Within DFT-HSE06, a V_Ge center in diamond-cubic Ge (at the measured lattice, charge -3, spin 1/2, about C1 symmetry, nucleus: Ge with 4 Ge at 2.46 to 2.51 Å, 5.68 Å from the atom with the most spin) (remark: probably depends on the cell's size; sensitive to the k-mesh; the isotropic part lacks core polarization) is found to have an isotropic component of the germanium-73 hyperfine tensor of -5.62 MHz and a ⁷³Ge dipolar hyperfine constant T (A∥ = a_iso + 2T) of -1.12 MHz.
C on Si's site next to interstitial H in zinc-blende SiGe (F-43m) (an ordered alloy, charge 0, spin 1/2, about C3v symmetry, nucleus: Ge with 4 Si at 2.40 to 2.41 Å, 3.92 Å from the atom with the most spin, mean of 6 alike) was studied in r2SCAN on HSE06 geometries (remark: the isotropic part lacks core polarization), where its isotropic component of the germanium-73 hyperfine tensor equals -3.40 MHz and its ⁷³Ge dipolar hyperfine constant T (A∥ = a_iso + 2T) equals -0.21 MHz.
A vacancy of Ge in α-quartz GeO2 (P3121) (charge -3, spin 1/2, about C1 symmetry, nucleus: Ge with 4 O at 1.73 to 1.77 Å, 1.77 Å from the atom with the most spin) was studied in DD-PBE0 on HSE06 geometries (remark: this charge is never the stable one; the isotropic part lacks core polarization), where its isotropic component of the germanium-73 hyperfine tensor equals 27.9 MHz and its ⁷³Ge dipolar hyperfine constant T (A∥ = a_iso + 2T) equals 0.57 MHz.